Simulation summary

With HISS, we obtain for interstitial hydrogen in amorphous indium zinc oxide (In:Zn = 1:3) (independent structural model 5 with 153 atoms) (remark: a learned potential made the glass; not checked against measurements) a conduction band minimum minus the (+1/-1) transition level from the lowest formation energy over sites in each charge state (only the hydride included for -1) of -0.86 eV and a (+1/-1) charge transition level below the conduction band minimum, between the most stable site of each charge state of -0.51 eV.
Calculations on a free-standing 0.27 nm thick (110) film of Ir in Fm-3m (2 atomic layers, 300 K, current along [1-10]) with DFT (r2SCAN) (remark: not checked against measurements) yield a ballistic conductance per unit width of 6.49 G₀/nm, a Sharvin conductance per unit area of 1.85 ×10¹⁵ S/m², a Sharvin conductance per unit area relative to the bulk value of 0.921 and a CRTA conductivity divided by the bulk value at identical τ of 0.846.
With B2GP-PLYP-D3(BJ)//ωB97X-D3(BJ), we obtain for the gas-phase dissociative ionization e⁻ + GeMe2(OMe)2 → GeMe2(OMe)⁺ + OCH3 + 2 e⁻ (remark: not checked against measurements) a thermochemical reaction threshold ΔE(0 K) of 10.36 eV.
Calculations on Al in place of one Rh atom 4.5 Å below the stepped Rh(211) surface with RPBE on rescaled rev-vdW-DF2 geometries (remark: the same calculation in rev-vdW-DF2 missed its lab check on pure metals) yield a substitution energy E_sub (Al on the Rh site, elemental solid reference states) of -1.68 eV.
Calculations on [Si(C6H4O2)(OH)3]⁻ in aqueous solution (trigonal bipyramidal, singlet, ligand bound by 2 phenolic O; ligand, in any protonation state: catecholate) with B3LYP-D4/C-PCM with no outer waters yield a shortest bond length from Si to the ligand's phenolic O of 1.732 Å, a longest bond length from Si to the ligand's phenolic O of 1.873 Å, a shortest Si–OH bond length of 1.680 Å and a maximum Si–OH bond distance of 1.717 Å.
With LAK with a full core hole on r²SCAN geometries, we obtain for an O atom (neighbours Ga at 1.79 Å (which has 4 O), Ga at 1.88 Å (3 O), Zn at 2.03 Å (6 O); 2.68 Å from the defect) at an O vacancy (charge 0; the missing O was bonded to 1 In and 2 Ga; nearest metals Ga at 1.2 Å, In at 1.9 Å, Ga at 2.1 Å, Ga at 3.3 Å and Zn at 3.4 Å) in amorphous oxide with a metal composition of In:Ga:Zn = 2:1:2 (convolved with a 1 eV broadening function, energies calibrated on the observed peak of ZnO) (remark: such values missed their lab check; a learned potential made the glass; it may ionize in a larger cell) an oxygen K-edge XAS onset (0.25 Mb cross-section threshold) of 532.36 eV, an absorption-weighted mean photon energy ⟨E⟩ at the O K edge from 528 to 548 eV of 538.76 eV, a photon energy of the 1st of 3 absorption maxima at the oxygen K edge of 535.4 eV, a position of the 2nd of 3 oxygen K-edge absorption peaks of 537.5 eV and an O K-edge absorption peak energy (3rd of 3 peaks) of 543.1 eV.
Calculations on a Ga atom (bonded to 4 O; 3.12 Å from the defect) at interstitial H (charge -1; as H on metal; nearest metals Ga at 1.5 Å, Ga at 1.8 Å, Ga at 3.0 Å, Ga at 3.1 Å and Ga at 3.2 Å) in gallium zinc oxide (amorphous, 5 Ga per 1 Zn) with HSE06 on r²SCAN geometries (remark: such values missed their lab check; a learned potential made the glass; usually not the lowest form at this charge) yield a ⁷¹Ga quadrupole coupling constant (C_Q) of 32.0 MHz.
Calculations on perovskite SrTiO3 with 2 La for Sr and 2 Sc for Ti in 8 formula units (one quasi-random cell, stress-free, space group Cc, pseudocubic axes a ≤ b ≤ c, single domain at 0 K and fixed strain) with r²SCAN+rVV10 with PBEsol's Born charges and ε∞ (remark: this method missed its lab check; the cell is polar, so this may be a frozen ferroelectric's response; omits the quantum motion that keeps real SrTiO3 non-polar) yield a smallest principal component of the static permittivity tensor of 71.2, an intermediate principal static dielectric constant of 71.6 and a largest principal component of the total (electronic + ionic) static dielectric tensor of 89.1.